Simulation summary

formula & system & theory & remark & electron-impact ionization rate constant (Maxwellian EEDF, Te = 2 eV) [m³/s] & electron-impact ionization rate constant (Maxwellian EEDF, Te = 3 eV) [m³/s] & electron-impact ionization rate constant (Maxwellian EEDF, Te = 5 eV) [m³/s] & electron-impact ionization rate constant (Maxwellian EEDF, Te = 10 eV) [m³/s] \\
\hline
gaseous Ta(O)H2 & name: dihydridooxotantalum & binary-encounter-Bethe (BEB) theory on Hartree-Fock orbitals with an ωB97M-V threshold & not checked against measurements; Hartree-Fock's electronic state may differ from DFT's & 2.3e-16 & 1.7e-15 & 1e-14 & 5.1e-14 \\
gaseous Y(SiH3)3 & name: tris(silyl)yttrium & binary-encounter-Bethe (BEB) theory on Hartree-Fock orbitals with an ωB97M-V threshold & not checked against measurements; Hartree-Fock's electronic state may differ from DFT's & 1.2e-15 & 7.9e-15 & 4.1e-14 & 1.8e-13 \\
gaseous ZnCl(iPr-amd) & name: chloro(N,N'-diisopropylacetamidinato)zinc & binary-encounter-Bethe (BEB) theory on Hartree-Fock orbitals with an ωB97M-V threshold & not checked against measurements & 6.9e-16 & 5.1e-15 & 3.4e-14 & 1.9e-13 \\
gaseous WF4(NH2) & name: amidotetrafluorotungsten & binary-encounter-Bethe (BEB) theory on Hartree-Fock orbitals with an ωB97M-V threshold & not checked against measurements; Hartree-Fock's electronic state may differ from DFT's & 8.3e-17 & 7e-16 & 5.7e-15 & 4.1e-14 \\
gaseous HfCp2Me2 & name: bis(cyclopentadienyl)dimethylhafnium & binary-encounter-Bethe (BEB) theory on Hartree-Fock orbitals with an ωB97M-V threshold & not checked against measurements; its ionization threshold is unsure; Hartree-Fock's electronic state may differ from DFT's & 1.2e-15 & 8.2e-15 & 4.7e-14 & 2.3e-13 \\
gaseous Nb(NH2)2 & name: diamidoniobium & binary-encounter-Bethe (BEB) theory on Hartree-Fock orbitals with an ωB97M-V threshold & not checked against measurements; Hartree-Fock's electronic state may differ from DFT's & 1.1e-15 & 5.6e-15 & 2.5e-14 & 9.6e-14 \\
gaseous AuCl(NH3) & name: amminechlorogold & binary-encounter-Bethe (BEB) theory on Hartree-Fock orbitals with an ωB97M-V threshold & not checked against measurements; Hartree-Fock's electronic state may differ from DFT's & 6.4e-16 & 4.3e-15 & 2.3e-14 & 1e-13 \\
gaseous TiF2(NH3) & name: amminedifluorotitanium & binary-encounter-Bethe (BEB) theory on Hartree-Fock orbitals with an ωB97M-V threshold & not checked against measurements; Hartree-Fock's electronic state may differ from DFT's & 3.7e-16 & 1.8e-15 & 9.3e-15 & 4.7e-14 \\
gaseous SiMe3(StBu) & name: (tert-butanethiolato)trimethylsilane & binary-encounter-Bethe (BEB) theory on Hartree-Fock orbitals with an ωB97M-V threshold & not checked against measurements & 7e-16 & 5.3e-15 & 3.4e-14 & 1.8e-13 \\
gaseous TiCl3(OH) & name: trichloro(hydroxo)titanium & binary-encounter-Bethe (BEB) theory on Hartree-Fock orbitals with an ωB97M-V threshold & not checked against measurements; Hartree-Fock's electronic state may differ from DFT's & 1.5e-16 & 1.7e-15 & 1.4e-14 & 8.4e-14 \\
gaseous RuS3 & name: ruthenium trisulfide & binary-encounter-Bethe (BEB) theory on Hartree-Fock orbitals with an ωB97M-V threshold & not checked against measurements; Hartree-Fock's electronic state may differ from DFT's & 5.4e-16 & 4.1e-15 & 2.5e-14 & 1.2e-13 \\
gaseous RuFCl3 & name: trichlorofluororuthenium & binary-encounter-Bethe (BEB) theory on Hartree-Fock orbitals with an ωB97M-V threshold & not checked against measurements; Hartree-Fock's electronic state may differ from DFT's; a ground state's spin is unsure & 2.4e-16 & 2.1e-15 & 1.5e-14 & 8.7e-14 \\
gaseous Mo(NtBu)2F2 & name: bis(tert-butylimido)difluoromolybdenum & binary-encounter-Bethe (BEB) theory on Hartree-Fock orbitals with an ωB97M-V threshold & not checked against measurements; Hartree-Fock's electronic state may differ from DFT's & 4e-16 & 3.6e-15 & 2.8e-14 & 1.7e-13 \\
gaseous Sb(SiH3)2 & name: bis(silyl)antimony & binary-encounter-Bethe (BEB) theory on Hartree-Fock orbitals with an ωB97M-V threshold & not checked against measurements & 8.3e-16 & 5.4e-15 & 2.9e-14 & 1.2e-13 \\
gaseous SiF(NMe2)3 & name: tris(dimethylamino)fluorosilane & binary-encounter-Bethe (BEB) theory on Hartree-Fock orbitals with an ωB97M-V threshold & not checked against measurements & 9.5e-16 & 6e-15 & 3.4e-14 & 1.7e-13 \\
gaseous Ge(OEt)4 & name: tetraethoxygermane & binary-encounter-Bethe (BEB) theory on Hartree-Fock orbitals with an ωB97M-V threshold & not checked against measurements & 4.1e-16 & 3.9e-15 & 3e-14 & 1.8e-13 \\
gaseous SiMe2(NHMe) & name: dimethyl(methylamido)silicon & binary-encounter-Bethe (BEB) theory on Hartree-Fock orbitals with an ωB97M-V threshold & not checked against measurements & 9.5e-16 & 4.7e-15 & 2.3e-14 & 1.1e-13 \\
gaseous TiCl(OH)2 & name: chlorodihydroxotitanium & binary-encounter-Bethe (BEB) theory on Hartree-Fock orbitals with an ωB97M-V threshold & not checked against measurements; Hartree-Fock's electronic state may differ from DFT's & 2.1e-16 & 1.7e-15 & 1.2e-14 & 6.4e-14 \\
gaseous Al(OH) & name: hydroxoaluminium & binary-encounter-Bethe (BEB) theory on Hartree-Fock orbitals with an ωB97M-V threshold & not checked against measurements & 3.6e-16 & 2.3e-15 & 1.1e-14 & 4.6e-14 \\
gaseous SiMe2I & name: iododimethylsilicon & binary-encounter-Bethe (BEB) theory on Hartree-Fock orbitals with an ωB97M-V threshold & not checked against measurements & 8.5e-16 & 5.2e-15 & 2.8e-14 & 1.2e-13 \\
gaseous Zn(acac)2 & name: bis(acetylacetonato)zinc & binary-encounter-Bethe (BEB) theory on Hartree-Fock orbitals with an ωB97M-V threshold & not checked against measurements & 7.5e-16 & 5.2e-15 & 3.2e-14 & 1.8e-13 \\
gaseous GaMe(vinyl) & name: methyl(vinyl)gallium & binary-encounter-Bethe (BEB) theory on Hartree-Fock orbitals with an ωB97M-V threshold & not checked against measurements & 7.2e-16 & 4e-15 & 2e-14 & 8.8e-14 \\
gaseous AlH(NCO) & name: hydrido(isocyanato)aluminium & binary-encounter-Bethe (BEB) theory on Hartree-Fock orbitals with an ωB97M-V threshold & not checked against measurements & 3.9e-16 & 2.3e-15 & 1.2e-14 & 5.6e-14 \\
gaseous Si2Cl6 & name: hexachlorodisilane (HCDS) & binary-encounter-Bethe (BEB) theory on Hartree-Fock orbitals with an ωB97M-V threshold & not checked against measurements & 2.6e-16 & 2.9e-15 & 2.4e-14 & 1.4e-13 \\